{"formula": "LaAg₄Ba", "sg": "F4̄3m, #216", "xc": "PBEsol", "electronic density of states near the Fermi level (within about 0.2 eV) [states/eV per atom]": 0.837}
{"formula": "rock-salt titanium nitride", "xc": "revPBE", "remark": "without LO-TO splitting", "highest Γ-point phonon frequency [cm^-1]": 492}
{"formula": "rutile nickel fluoride", "sg": "P4₂/mnm, #136", "case": "-0.8% biaxial strain in the (001) plane", "xc": "MACE-MPA-0 (machine-learned potential)", "remark": "without LO-TO splitting", "highest Γ-point phonon frequency [cm^-1]": 477}
{"formula": "InGa5SbAs5", "sg": "P3m1", "case": "+2% biaxial strain in the (0001) plane, other dimensions held", "xc": "PBEsol", "strain energy per atom [meV/atom]": 8.399, "direction-averaged in-plane stress σ_ip (positive for tension) [GPa]": 2.733}